First-principles data

Q: What does RPBE on r²SCAN geometries give for Si migration by the vacancy mechanism in ZrB2 [P6/mmm] (on Zr's site, paired with a vacancy of Zr) (remark: not checked against measurements; activation energies built on it missed their lab check)?
A: The activation energy for migration within the (001) plane is 4.28 eV, the upper-bound activation energy for migration in three dimensions is 7.93 eV and the E_saddle,max (solute hops) − E_min (solute–vacancy pair) is 4.28 eV.

Task: estimate the GGA-PBEsol result for in-plane migration of the substitutional P plus Al-site vacancy pair along the Σ3 (112)[1-10] symmetric tilt boundary of RhAl with the CsCl structure (remark: not checked against measurements).
Answer: migration energy along [1-10] 2.07 eV, migration energy along [11-1] 2.33 eV, migration barrier along the easiest direction, referenced to bulk -0.28 eV and migration barrier in the easiest direction minus the bulk's, plus the segregation energy -0.52 eV

Task: estimate the r²SCAN result for Pt migration by the interstitial mechanism in alpha-Al2O3 [R-3c] (path: the lowest for long-range travel, charge +2) (remark: a change of spin could lower the barrier; not checked against measurements).
Answer: migration energy 2.67 eV

Task: estimate the RPBE on r²SCAN geometries result for Cd migration by the interstitial mechanism in MoP [P-6m2] (remark: not checked against measurements).
Answer: activation energy for migration within the (001) plane 1.27 eV, barrier to long-range 3D migration 2.25 eV, solution energy at the highest saddle point, relative to bulk Cd 9.01 eV, energy of the true interstitial relative to the lowest-energy configuration, in which it occupies a host site 1.08 eV and direct interstitial hopping barrier (no intermediate substitutional configuration) 1.18 eV

Q: What does r²SCAN give for vacancy-assisted Hf migration in intermetallic OsAl [Pm-3m, cubic] (starting from Hf on Os's site and a vacancy of Os, whose lowest pair has Hf moved to Al's site) (remark: not checked against measurements; an upper bound; activation energies built on it missed their lab check)?
A: The barrier to long-range 3D migration is 3.40 eV and the E_saddle,max (solute hops) − E_min (solute–vacancy pair) is 1.97 eV.

Q: What does RPBE on r²SCAN geometries give for vacancy-assisted Zr migration in TiB2 (titanium diboride) [P6/mmm, hexagonal] (on Ti's site, paired with a vacancy of Ti) (remark: not checked against measurements; activation energies built on it missed their lab check)?
A: The activation energy for migration within the (001) plane is 6.14 eV, the upper-bound activation energy for migration in three dimensions is 10.49 eV and the E_saddle,max (solute hops) − E_min (solute–vacancy pair) is 6.14 eV.

Task: estimate the r²SCAN result for diffusion of the N vacancy along the Σ17 (410)[001] symmetric tilt grain boundary in rock-salt TiN (remark: not checked against measurements).
Answer: migration energy along [001] 1.90 eV, migration energy along [1-40] 2.76 eV, migration barrier along the easiest direction, referenced to bulk -1.88 eV and migration barrier in the easiest direction minus the bulk's, plus the segregation energy -1.79 eV

Q: What does optB86b-vdW on r²SCAN geometries give for vacancy-assisted K migration in Ta2C (tantalum hemicarbide) [P-3m1, trigonal] (on Ta's site, paired with a vacancy of Ta) (remark: not checked against measurements; activation energies built on it missed their lab check)?
A: The activation energy for migration within the (001) plane is 4.79 eV, the upper-bound activation energy for migration in three dimensions is 7.31 eV and the E_saddle,max (solute hops) − E_min (solute–vacancy pair) is 2.82 eV.